Simulation summary

Formula; Space group; Case; Functional; Remark; Result
OsTeSe; Pmn21; -; DFT-PBEsol; doubtful; direction-averaged hole mass mh (harmonic mean) 0.650 m_0
Mg7SeTe6; R-3m; +1.2% biaxial strain in the (0001) plane; DFT-PBE; -; "direction-averaged hole mass mh (harmonic mean) 0.325 m_0; E(ε) − E(0) 2.235 meV/atom; average in-plane stress (tensile positive) 1.152 GPa"
rock-salt BaSe; Fm-3m; at 0.5 GPa; DFT-PBE; -; direction-averaged hole mass mh (harmonic mean) 0.476 m_0
GeRb2Se3; C2/m; -; DFT (LDA); -; direction-averaged hole mass mh (harmonic mean) 1.407 m_0
AgCl2Rb; P-3m1; -; PBE+D3(BJ); doubtful; direction-averaged hole mass mh (harmonic mean) 1.565 m_0
Na2Mg2CS; P4mm; -1.5% biaxial strain in the (001) plane; DFT-PBEsol; doubtful; direction-averaged hole mass mh (harmonic mean) 1.533 m_0
GeO8Si3; Pmmm; uniaxially strained by +1% along [100]; GLLB-SC; -; direction-averaged hole mass mh (harmonic mean) 1.609 m_0
BiNaO2; C2/c; uniaxially strained by +0.75% along [001]; PBE+D4; -; "direction-averaged hole mass mh (harmonic mean) 0.448 m_0; E(ε) − E(0) 0.340 meV/atom; uniaxial stress (tension positive) 0.899 GPa"
Sn2S3Se; P3m1; -2.4% biaxial strain in the (0001) plane; PBEsol+D3; -; direction-averaged hole mass mh (harmonic mean) 0.463 m_0
CdMgSe4Zn2; P-42m; +2.4% (110) biaxial strain; DFT-PBEsol; -; direction-averaged hole mass mh (harmonic mean) 0.240 m_0
GaInO6Y2; R3; 12 GPa; LAK; doubtful; direction-averaged hole mass mh (harmonic mean) 2.548 m_0
Sn2ZrHfO6; Pmm2; on the lattice of Ge2ZrHfO6; DFT-PBEsol; doubtful; direction-averaged hole mass mh (harmonic mean) 0.465 m_0